Simulation summary

compound  space group  theory  remark  cell volume per atom [Å^3/atom]
Cu2MnSiS3Te  Cm  r2SCAN+rVV10  not the ground state  20
trigonal SrSnSeO6  P312  HSE06  -  14